CH₂N* → HCN* + H* on the Si-terminated NiSi₂(111) surface
functional: RPBE//rev-vdW-DF2
remark: not checked against measurements
reaction energy for separately adsorbed reactants and products: 0.60 eV

monoclinic Ga1 In1 O4 Zn1 in P2/m, monoclinic, F interstitial defect, Ga and Zn ordered in rows, charge +2, spin 3/2, about Cs symmetry, nucleus: Ga with 5 O at 1.89 to 2.10 Å, 1.9 Å from the atom with the most spin
functional: DFT-HSE06
remark: the isotropic part lacks core polarization
smallest-magnitude principal value of the ⁶⁹Ga hyperfine tensor: -33.8 MHz
⁶⁹Ga A-tensor eigenvalue of intermediate magnitude: -34.6 MHz
largest-magnitude principal value of the ⁶⁹Ga hyperfine tensor: -37.0 MHz